{"compound": "MoSe₂", "system": "2D form, +1% equibiaxial in-plane strain", "method": "LAK", "electron affinity χ [eV]": 4.23}